First-principles data

| formula | space group | theory | result |
|---|---|---|---|
| orthorhombic La3Au4Si4 | Immm | r2SCAN meta-GGA | states at the Fermi level per eV per atom of its element (La 5d) 0.62; states at the Fermi level per eV per atom of its element (La 4f) 0.065; states at the Fermi level per eV per atom of its element (Au 5d) 0.088; states at the Fermi level per eV per atom of its element (Si 3p) 0.25 |
| trigonal BaLaMg2Sn2 | P-3m1 | r2SCAN meta-GGA | states at the Fermi level per eV per atom of its element (Ba 5d) 0.66; states at the Fermi level per eV per atom of its element (La 5d) 1.44; states at the Fermi level per eV per atom of its element (La 4f) 0.089; states at the Fermi level per eV per atom of its element (Sn 5s) 0.013; states at the Fermi level per eV per atom of its element (Sn 5p) 0.20 |
| monoclinic TaV3Ru6 | P2_1/m | r2SCAN meta-GGA | states at the Fermi level per eV per atom of its element (Ta 5d) 0.23; states at the Fermi level per eV per atom of its element (V 3d) 0.66; states at the Fermi level per eV per atom of its element (Ru 4d) 0.45 |
| monoclinic Sc2Zr3Fe2 | C2/m | r2SCAN meta-GGA | states at the Fermi level per eV per atom of its element (Sc 3d) 0.80; states at the Fermi level per eV per atom of its element (Zr 4d) 0.75; states at the Fermi level per eV per atom of its element (Fe 3d) 0.38 |
| Tl2GeTe5 | P4/mbm | r2SCAN+rVV10 | states at the Fermi level per eV per atom of its element (Tl 6s) 0.008; states at the Fermi level per eV per atom of its element (Tl 6p) 0.008; states at the Fermi level per eV per atom of its element (Ge 4s) 0.007; states at the Fermi level per eV per atom of its element (Ge 4p) 0.003; states at the Fermi level per eV per atom of its element (Te 5s) 0.001; states at the Fermi level per eV per atom of its element (Te 5p) 0.037 |
| tetragonal AlRh2O6 | P4_2/mnm | r2SCAN meta-GGA | states at the Fermi level per eV per atom of its element (Al 3p) 0.013; states at the Fermi level per eV per atom of its element (Rh 4d) 0.64; states at the Fermi level per eV per atom of its element (O 2p) 0.25 |
| tetragonal Ca2NiO3Br | P4/nmm | r2SCAN+U+rVV10 | states at the Fermi level per eV per atom of its element (Ca 3d) 0.013; states at the Fermi level per eV per atom of its element (Ni 3d) 0.26; states at the Fermi level per eV per atom of its element (O 2p) 0.24; states at the Fermi level per eV per atom of its element (Br 4p) 0.030 |
| Y4GeSbSe2 | P2/m | r2SCAN+rVV10 | states at the Fermi level per eV per atom of its element (Y 4d) 0.36; states at the Fermi level per eV per atom of its element (Ge 4s) 0.002; states at the Fermi level per eV per atom of its element (Ge 4p) 0.090; states at the Fermi level per eV per atom of its element (Sb 5s) 0.002; states at the Fermi level per eV per atom of its element (Sb 5p) 0.077; states at the Fermi level per eV per atom of its element (Se 4p) 0.048 |
| rhombohedral La2Cu15Al2 | R-3m | r2SCAN meta-GGA | states at the Fermi level per eV per atom of its element (La 5d) 1.34; states at the Fermi level per eV per atom of its element (La 4f) 0.082; states at the Fermi level per eV per atom of its element (Cu 3d) 0.15; states at the Fermi level per eV per atom of its element (Al 3p) 0.75 |
| monoclinic Ba2Pt6SiSb | C2/m | r2SCAN meta-GGA | states at the Fermi level per eV per atom of its element (Ba 5d) 0.20; states at the Fermi level per eV per atom of its element (Pt 5d) 0.26; states at the Fermi level per eV per atom of its element (Si 3p) 0.32; states at the Fermi level per eV per atom of its element (Sb 5s) 0.043; states at the Fermi level per eV per atom of its element (Sb 5p) 0.47 |
| tetragonal Ca2RhPt3Ge4 | P-4m2 | r2SCAN meta-GGA | states at the Fermi level per eV per atom of its element (Ca 3d) 0.28; states at the Fermi level per eV per atom of its element (Rh 4d) 0.43; states at the Fermi level per eV per atom of its element (Pt 5d) 0.23; states at the Fermi level per eV per atom of its element (Ge 4s) 0.047; states at the Fermi level per eV per atom of its element (Ge 4p) 0.33 |
| YbAgSe2 | P212121 | r2SCAN+rVV10 | states at the Fermi level per eV per atom of its element (Ag 4d) 0.16; states at the Fermi level per eV per atom of its element (Yb 5d) 0.053; states at the Fermi level per eV per atom of its element (Yb 4f) 1.49; states at the Fermi level per eV per atom of its element (Se 4p) 0.37 |
| La8GeP5 | I-4 | r2SCAN+rVV10 | states at the Fermi level per eV per atom of its element (La 5d) 1.31; states at the Fermi level per eV per atom of its element (La 4f) 0.14; states at the Fermi level per eV per atom of its element (Ge 4s) 0.012; states at the Fermi level per eV per atom of its element (Ge 4p) 0.26; states at the Fermi level per eV per atom of its element (P 3p) 0.14 |
| tetragonal Pd9GaSn2 | P4/mmm | r2SCAN meta-GGA | states at the Fermi level per eV per atom of its element (Pd 4d) 0.66; states at the Fermi level per eV per atom of its element (Ga 4s) 0.20; states at the Fermi level per eV per atom of its element (Ga 4p) 0.17; states at the Fermi level per eV per atom of its element (Sn 5s) 0.15; states at the Fermi level per eV per atom of its element (Sn 5p) 0.22 |
| TaVPt2 | P4/mmm | r2SCAN meta-GGA | states at the Fermi level per eV per atom of its element (Ta 5d) 0.57; states at the Fermi level per eV per atom of its element (V 3d) 1.52; states at the Fermi level per eV per atom of its element (Pt 5d) 0.21 |
| tetragonal Ca2ZrPt4Ge3 | P-4m2 | r2SCAN meta-GGA | states at the Fermi level per eV per atom of its element (Ca 3d) 0.28; states at the Fermi level per eV per atom of its element (Zr 4d) 0.77; states at the Fermi level per eV per atom of its element (Pt 5d) 0.43; states at the Fermi level per eV per atom of its element (Ge 4s) 0.045; states at the Fermi level per eV per atom of its element (Ge 4p) 0.43 |